First-principles data

## cubic Cu in Fm-3m, pair of substitutional aluminum (replacing copper) and interstitial carbon atoms, separated by 4.04 Å, 1 host atom adjacent to both, 6 Cu around C, 108-site supercell
PBEsol on rescaled r²SCAN geometries results
remark: not checked against measurements; may not be converged with the k-mesh
binding energy (positive if they attract): 0.007 eV